DFT results

rhombohedral CdHg3ZnS5 (space group R3m, no. 160) was studied in optB88-vdW, where its volume equals 25.4 Å³/atom.